Formula	Symmetry	Method	Remark	Calculated band gap Eg [eV]	experiment
KCu2NbSe4	Ama2	r2SCANh	-	2.26	-
orthorhombic Ga2 Hf3 Ta1	Fmm2	r²SCAN	-	0.00	-
monoclinic Ba3 Bi1 O6	P2₁/c	r2SCAN+rVV10	-	0.00	-
B₂O₃-I	-	GW (G₀W₀@HSE06)	-	10.78	band gap = 9.0 eV (α, hexagonal)
orthorhombic Cu2 Mg1 S3 Se1 Si1	Pmn2₁	DD-r2SCANH with spin-orbit coupling	-	3.11	-
monoclinic Br2 Cl1 Sc1	C2/m	HSE06	-	4.14	-
orthorhombic Ag2 Br2 Hg1 Te1	Cmc2₁	r²SCAN	-	1.75	-
MnSc2Se2S2	Cm	r²SCAN	-	1.07	-
monoclinic Ca2 Nd1 O6 Ru1	Pc	HSE06	4f levels left out	2.69	-
tetragonal F6 Mg1 Ni2	P4₂/mnm	r2SCAN+U	-	5.14	-
Ag2CdSiTeSe3	Cm	DD-r2SCANH with spin-orbit coupling	-	1.39	-
HP-Bi₂O₃	-	HSE06	-	2.58	Bi2O3 (phase not stated): band gap = 2.8 eV (n-type)
V2GaN	P63/mmc	r²SCAN	-	0.00	-
cubic Ca1 O4 Y2	Fd-3m	HSE06	-	5.81	-
BeZnSn2As4	I-4	DD-RSH-CAM with spin-orbit coupling	-	1.11	-
tetragonal Cu1 O6 Ra2 Te1	I4/mmm	r2SCANh	-	2.13	-